r2SCAN with half a core hole run on amorphous InGaZnO4 with a low mass density of 5.53 g cm⁻³, O atom (neighbours Ga at 1.83 Å (which has 5 O), In at 2.11 Å (6 O), In at 2.13 Å (5 O)), defect-free, quenched sample 2, 1 eV broadening, energy scale calibrated to ZnO's measured peak (remark: such values missed their lab check; a learned potential made the glass) finished: rising-edge energy at 0.25 Mb in the O K-edge absorption spectrum = 531.66 eV, spectral centroid Ec of the oxygen K-edge absorption in the range 528 to 548 eV = 538.79 eV, 1st peak energy in O K-XANES (of 3 peaks) = 534.0 eV, energy of the 2nd of 3 peaks in the O K-edge XANES = 536.9 eV, photon energy at the 3rd of 3 O K-edge absorption maxima = 539.9 eV
HSE06 + one-dimensional multiphonon theory run on wurtzite ZnO [P63mc], Li on Zn's site, net spin 1 μB at charge 0 and 0 μB at charge -1 (remark: this level is far from its measurements; from an extrapolated curve; near or past the s-wave limit, so it only shows fast capture; such values missed their lab check badly, and real capture can be far faster) finished: direct NMP hole capture cross section, 300 K, charge state -1 = 3.4e-13 cm², direct NMP hole capture cross section, 150 K, charge state -1 = 4.1e-13 cm², direct NMP hole capture cross section, 450 K, charge state -1 = 3.1e-13 cm², direct multiphonon rate coefficient for hole capture at T = 300 K into the defect with initial charge q = -1 = 3e-06 cm³/s, activation energy of the hole capture cross section near 300 K for charge state -1 = 0.00 eV
RPBE on r2SCAN geometries run on NiSi [Pnma], Zn migration by the vacancy mechanism, on Si's site, paired with a vacancy of Si, axes b < a < c, rich limits set by the pure elements or spontaneous vacancies, ignoring other compounds (remark: the same calculation in r2SCAN missed its lab check; diffusion in real samples may be far faster) finished: Q with thermal equilibrium vacancies (Ni-rich limit) = 1.94 eV, Q with thermal equilibrium vacancies (Si-rich limit) = 2.86 eV
ωB97M(2)//PBE0-D3(BJ) run on gas-phase reaction Al(CH3CH2CH2CH2)(CH3)2 → Al(C2H5)(CH3)2 + C2H4 (remark: the same calculation in ωB97M-V missed its lab check on main-group barriers) finished: enthalpy barrier at 298 K for one step = 169.4 kJ mol⁻¹
CCSD(T)//ωB97X-D3(BJ) run on gaseous ZnI, name: zinc monoiodide (remark: not checked against measurements; probably a little low, as the bonds to iodine come out too short) finished: vertical electron affinity = 1.98 eV, VDE (anion) = 2.68 eV
r2SCAN+rVV10 run on Ge(100)-(2×1) surface made up of H–Ge–Ge–OH dimers with all OH groups on one side of the row, band of the antisymmetric C-H stretch of CH3 bonded to N (the 3rd highest in wavenumber of 3 such; 4 modes per cell) at the reacting site after the step O-H* + Hf(NEtMe)4 → O-Hf(NEtMe)3* + HNEtMe, 1.3 nm² cell (remark: not checked against measurements; this method's intensities are noisy on Si and Ge, and weak ones by twofold or more; the product may have lower forms) finished: integrated IR absorption intensity per cell, polarised along the surface normal = 25 km/mol
r²SCAN run on indium zinc oxide (amorphous, 1 In per 1 Zn), 90 O atoms, defect-free, quenched sample 1 (remark: not checked against measurements; a learned potential made the glass) finished: site-averaged O 1s binding energy shift ΔEB without final-state effects for the 9 atoms with a first coordination shell of 2 In and 1 Zn, relative to the overall O average = -0.28 eV, site-averaged O 1s binding energy shift ΔEB without final-state effects for the 27 atoms with a first coordination shell of 2 In and 2 Zn, relative to the overall O average = 0.05 eV, O 1s XPS binding energy shift from the all-O average (initial-state approximation, mean of the 4 sites coordinated to 3 In) = -0.19 eV, site-averaged O 1s binding energy shift ΔEB without final-state effects for the 23 atoms with a first coordination shell of 3 In and 1 Zn, relative to the overall O average = 0.05 eV, O 1s XPS binding energy shift from the all-O average (initial-state approximation, mean of the 7 sites coordinated to 4 In) = 0.01 eV, site-averaged O 1s binding energy shift ΔEB without final-state effects for the 4 atoms with a first coordination shell of 1 In and 2 Zn, relative to the overall O average = -0.31 eV
B2GP-PLYP-D3(BJ)//ωB97X-D3(BJ) run on electron-impact ion-pair formation from gas-phase SnF2Cl giving SnFCl⁺ and F⁻ (remark: not checked against measurements) finished: reaction threshold energy from thermochemistry at 0 K = 9.76 eV
a collision-limit estimate on ωB97M(2)//PBE0-D3(BJ) run on gas-phase reaction WF4(OH)2 → WF4(OH) + OH (remark: not checked against measurements) finished: upper-bound log10 k(p→∞) at 200 °C, with k in s⁻¹ = -23.0, upper-bound log10 k(p→∞) at 300 °C, with k in s⁻¹ = -15.9, upper-bound log10 k(p→∞) at 400 °C, with k in s⁻¹ = -10.9
HSE06-D3//r2SCAN+rVV10 run on benzaldehyde adsorbed on amorphous Si2N2O with 1.7 NH2, 3.4 OH and 3.4 NH per nm², coverage 0.85 per nm², intact (remark: not checked against measurements; one small patch, and a learned potential made the glass; the surface is metastable, as it has a lower form) finished: ΔE_ads (negative means binding) = -0.95 eV
CCSD(T)//PBE0-D3(BJ) run on gas-phase reaction SiMe3(CF3) → SiMe2(CF3) + Me finished: bond strength as the dissociation enthalpy at T = 298 K = 391.0 kJ mol⁻¹
r²SCAN run on m-hafnium oxide, Ba substitutional on Hf (BaHf), charge -2 (remark: such values missed their lab check) finished: initial-state chemical shift of the oxygen 1s binding energy for one atom 4.7 Å from the centre of the defect, referenced to the perfect lattice = -0.89 eV
rev-vdW-DF2 run on As-substituted NbSi2(10-12) (Si-terminated, one Si → As, site depth 1.9 Å) (remark: this method missed its lab check on pure metals) finished: As-on-Si defect formation energy E_f (chemical potentials: gas-phase AsH3 − 3/2 H2 for As, elemental solid for Si) = -0.66 eV, energy of the impurity at this site relative to the same kind of site 4.1 Å deep (negative means more stable here) = -0.10 eV
rev-vdW-DF2 run on adsorbed NH on the (10-11) surface of ruthenium, 0.93 nm² cell (remark: at best metastable in rev-vdW-DF2; lies above a mixture of thinner and denser layers in rev-vdW-DF2) finished: adlayer formation energy per adsorbate at 14.0/nm², with gaseous NH3 and H2 as reference states = 0.05 eV
r2SCAN+rVV10 run on 2D MoS2 (one monolayer thick) after swapping 5.7 S atoms per square nanometre for O, 1.40 nm² cell finished: ΔE_vac vs. the unmodified surface (referenced to the potential deep in the slab) = 0.64 eV
transition-state theory on optB88-vdW//r2SCAN+rVV10 run on pristine TiN(100), tricarbonyl(trimethylenemethane)ruthenium adsorbed on a full inhibitor layer of CF3COOH (bound by CF3COOH → C2O2F3* + ½ H2; 5.6 per nm²), 1.78 nm² cell, gas at 10 Pa (remark: not checked against measurements; its electronic state is in doubt; with estimated vibrations) finished: log10 θeq of the intact molecule at 250 °C, neglecting reactions = -10.9
PBEsol ΔSCF on r2SCAN geometries run on diamond cubic Si [Fd-3m], Al on Si's site next to Sb on Si's site, charge 0, atom: Sb with 3 Si at 2.54 to 2.55 Å and 1 Al at 2.61 Å, part of the defect (remark: such values missed their lab check, which had only other elements; one k-point can split like atoms by about 0.3 eV) finished: Sb 3d XPS chemical shift vs. Sb on the Si site (q = +1) = -0.61 eV
G0W0@r2SCAN + r2SCAN relaxation energies run on tetragonal lead titanate, P at an interstitial site (P_i) (remark: a lower state may be missing; an unsure finite-size correction; a charge may not be stable; the host's gap is unsure; not converged with the cell's size; not checked against measurements) finished: transition level ε(+4/+5) measured from the VBM = 1.61 eV, transition level ε(+3/+4) measured from the VBM = 1.38 eV
HSE06 on r2SCAN geometries run on extra Mg atom in porous organosilicate glass (SiCOH) with two methyl groups to three Si, charge +1, Fermi level at mid-gap, mean over cells' lowest sites (remark: not checked against measurements; the glass is a bond-switching model) finished: dissolution energy with respect to a free Mg atom = -0.80 eV
PBE0-D3(BJ)//ωB97X-D3(BJ) run on gas-phase reaction HfCpCl3 + SiF(OSiH3)3 → HfCl3F + Si(OSiH3)3(cyclo[CHCHCHCHCH]), second reactant: a molecular model of a fluoride; surface modeled: silica (remark: not checked against measurements) finished: H(TS) − H(separated reactants) at 298 K on the singlet (S = 0) surface = 163.5 kJ mol⁻¹
ωB97M-V//ωB97X-D3(BJ) run on gaseous SrS, name: strontium monosulfide finished: ΔE for cation relaxation from the neutral equilibrium structure = -0.24 eV, energy change on structural relaxation of the anion after vertical electron attachment = -0.10 eV
HSE06 ΔSCF on r2SCAN+rVV10 geometries run on surface-hydroxylated anatase TiO2(001) (4.7 OH_t/nm²), Ti atom (in Cl2HOTi; bonded to O and 2 Cl, and to 2 O of the surface) of the adsorbed product of the step O-TiCl3* + H2O → O-TiCl2(OH)* + HCl (earlier: TiCl4 binds at O-H and loses Cl as HCl), coverage 0.78 per nm² (remark: its lab check passed, but had no case like this; the real surface's full reconstruction is left out; the product may have lower forms; less sure, as electrons probably drifted into a level that the hole pulls down; less sure for a transition metal in a compound) finished: Ti 2p3/2 BE shift from the substrate signal = -0.17 eV
r2SCAN+rVV10 on r2SCAN geometries run on α-quartz SiO2(10-10) with 7.6 vicinal silanols per nm², recoil ejection of H from the surface, kick along the outward normal to the H atom, which has 1 H-O bond to the surface and is outermost, 1.31 nm² cell at 0 K (remark: not checked against measurements) finished: energy cost of removing a neutral hydrogen atom with all atomic positions fixed = 5.79 eV
transition-state theory on optB88-vdW//r2SCAN+rVV10 run on hydroxylated m-ZrO2(-111) surface (4.5 bridging OH/nm²), reaction MoCl5 → MoCl4* + Cl* at a full inhibitor layer of acetic acid (bound by AcOH + OH* → C2H3O2* + H2O; 4.5 per nm²), 1.33 nm² cell, gas at 10 Pa (remark: not checked against measurements; a higher saddle may lie on the way; a surface atom is drawn up, over an unknown barrier; an unconfirmed saddle; other bonds change too; with estimated vibrations) finished: decadic logarithm of the reverse reaction rate constant, k in s⁻¹, at 400 °C = 0.2
LAK with a full core hole on r2SCAN geometries run on indium gallium oxide (amorphous, 3 In per 1 Ga), O atom (neighbours In at 2.12 Å (which has 5 O), In at 2.13 Å (5 O), In at 2.21 Å (5 O), In at 2.44 Å (6 O); 1.59 Å from the defect) at an O vacancy (charge +2; the missing O was bonded to 3 In; nearest metals In at 2.3 Å, In at 2.4 Å, In at 2.5 Å, In at 2.8 Å and Ga at 3.7 Å) (remark: such values missed their lab check; a learned potential made the glass) finished: O K-edge onset energy relative to that of the same atom in the defect-free cell = 0.08 eV, shift of the intensity-weighted mean energy of the O K-edge absorption vs. the same atom with the defect absent = -0.07 eV
rev-vdW-DF2 run on HfCl4* on Hf/N-terminated HfN(100) (remark: the program warned about an electronic state) finished: d(Hf_ads–N_surf), shortest = 2.12 Å, minimum Hf-Hf bond length between adsorbate and surface = 3.17 Å, d(Cl_ads–Hf_surf), shortest = 2.61 Å, adsorbate Hf–Cl bond length = 2.50 Å
r2SCAN+rVV10//rev-vdW-DF2 run on CH3F* dissociation to CH3* + F* at the (321) surface of molybdenum (remark: not checked against measurements) finished: reaction energy at infinite separation of the adsorbed species = -3.19 eV
ωB97M-V//ωB97X-D3(BJ) run on gaseous CdCl2, name: cadmium dichloride finished: VIE = 11.47 eV
scalar-relativistic r2SCAN run on Se–Ba pair (neutral atoms, isolated), lowest electronic state found, relative to the separate atoms (remark: not checked against measurements) finished: interaction potential at an internuclear distance of 1.3 Å = 73.06 eV, interaction potential at an internuclear distance of 1.4 Å = 49.61 eV, interaction potential at an internuclear distance of 1.5 Å = 33.53 eV, interaction potential at an internuclear distance of 1.6 Å = 22.04 eV, interaction potential at an internuclear distance of 1.8 Å = 8.241 eV, interaction potential at an internuclear distance of 2 Å = 1.090 eV
r2SCAN-D4//ωB97X-D3(BJ) run on the gas-phase abstraction SiF4 + SiH3 → SiF3 + SiH3F finished: ΔH of reaction at 298 K = 56.7 kJ mol⁻¹
rev-vdW-DF2//r2SCAN+rVV10 run on hydroxylated bixbyite In2O3 (111) surface, bridging OH density 3.4 nm⁻², following replacement of 3.4 OH nm⁻² by Br, removal of one surface atom as InBr3(g), 1.78 nm² cell (remark: not checked against measurements; an upper bound) finished: E_rem, lowest value among the sites found, any ligands sourced from the surface = 4.84 eV
PBE0-D3(BJ) on r2SCAN+rVV10 geometries run on OSG network (SiCOH) of composition Si32C16O48H32 whose bridging units are 25% CH2, one H2 molecule (remark: not checked against measurements; the glass is a bond-switching model) finished: energy of solution at the energetically preferred site (w.r.t. the free gas, negative means bound, median of 5 model cells) = -0.14 eV